DFT results

| crystal | method | remark | energy of the substitutional H above the most stable state of H there [eV] | energy of the interstitial H above the most stable state of H there [eV] |
|---|---|---|---|---|
| H diffusion in bulk Rh | RPBE | the same calculation in r2SCAN missed its lab check | 1.29 | 0.00 |